DFT results

Crystal, Symmetry, Case, Functional, Result
ZnCuLi4Si2, "P-4m2, no. 115", -, PBEsol, shear modulus G 55 GPa; Young's modulus (Y) 131 GPa
W5B2C4, "P63/mmc, no. 194", (10-10) slab, r²SCAN, E_vac − EF 5.04 eV